When ZrCp(NMe2)3 adsorbed on amorphous InGaZnO4 with 6.9 OH per nm² (adsorbed as the whole molecule, 0.86 per square nanometre) is calculated with rev-vdW-DF2//r²SCAN+rVV10 (remark: not checked against measurements; one small patch, and a learned potential made the glass; the surface is metastable, as it has a lower form; at best metastable, as a reacted form is lower in r2SCAN+rVV10), the adsorption energy (negative if bound) is -1.09 eV.

We ran rev-vdW-DF2//r²SCAN+rVV10 on the reaction N-H* + MoCl5 → N-MoCl4* + HCl at a full inhibitor layer of butylamine (bound by BuNH2 → C4H11N*; 1.7 per nm²) on amorphous Si3N4 surface with 4.3 NH2 nm⁻² and 4.3 NH nm⁻² (1.16 nm² supercell) (remark: not checked against measurements; an unconfirmed saddle; its edge-sharing tetrahedra may be unusually reactive; one patch of a glass that a learned potential made; the slab has a lower form) and found that its transition-state energy (relative to the separated reactants) is -1.64 eV, its activation barrier (from the adsorbed state) is 0.34 eV and its shift of the transition-state energy by the inhibitor (inhibited less uninhibited surface, each at its best site) is -0.81 eV.